First-principles data

crystal; symmetry; functional; density [g/cm³]; mean distance to the nearest neighbour [Å]; lattice constant a [Å]; lattice constant b [Å]; lattice constant c [Å]; β of the conventional cell [°]
GeHf2O6; #5; GGA-PBE; 4.494; 1.845; 9.961; 6.053; 6.445; 91.77